Calculated properties

crystal & system & functional & remark & result \\
\hline
gallium zinc oxide (amorphous, 1 Ga per 1 Zn) & O atom (bonded to 2 Ga and 2 Zn; to 1 Ga and 2 Zn without the defect; 3.90 Å from the defect) at an O vacancy holding two H (charge 0; as two H on metals; the missing O was bonded to 2 Ga and 1 Zn; nearest metals Ga at 1.8 Å, Zn at 2.0 Å, Zn at 3.0 Å, Zn at 3.1 Å and Ga at 3.2 Å) & r²SCAN & such values missed their lab check; a learned potential made the glass; includes a lasting rearrangement of the glass & C_Q(¹⁷O) -3.93 MHz; η (EFG) 0.49 \\
beta-Si$_3$N$_4$ (0001) (clean surface) & F atom (bonded to C; F-C 1.33 Å; one of 6 alike) of intact adsorbed octafluorocyclobutane, adsorbed at an areal density of 0.67/nm² & r²SCAN+rVV10 & the surface is metastable, as it has a lower form; at best metastable, as a reacted form is lower & z coordinate relative to the highest non-hydrogen atom of the slab without adsorbate 4.9 Å \\
the reaction (Cp)* → CHCHCHCHCH* on Pt(111) & - & optB88-vdW//rev-vdW-DF2 & not checked against measurements & ΔE$_{rxn}$ (species adsorbed separately) 0.42 eV \\
freestanding (001)-oriented HfO$_2$ thin film 6 cation layers thick, cut from the ferroelectric orthorhombic Pca2_1 phase & polar axis c, 1×2 cell, with 2 × (OH⁻ added on the positive face and H⁺ added on the negative face), doped with 2 N for O and 1 O vacancy per 52 Å² cell, dopants in the outermost cation layer at the polarization's negative face & r²SCAN+rVV10 & not checked against measurements & average change in bond vectors upon doping, cation layer 1 counted from the polarization-positive face 0.00 Å; average change in bond vectors upon doping, cation layer 2 counted from the polarization-positive face 0.01 Å; average change in bond vectors upon doping, cation layer 3 counted from the polarization-positive face 0.02 Å; average change in bond vectors upon doping, cation layer 4 counted from the polarization-positive face 0.06 Å; average change in bond vectors upon doping, cation layer 5 counted from the polarization-positive face 0.27 Å; average change in bond vectors upon doping, cation layer 6 counted from the polarization-positive face 0.40 Å \\